Crystal; System; Method; Remark; Net spin moment of the cell [μB]; Largest spin moment on one atom [μB]
cubic perovskite thallium manganese chloride; neutral chlorine vacancy (VCl), 30-atom supercell; LDA; doubtful; 0.071; 4.401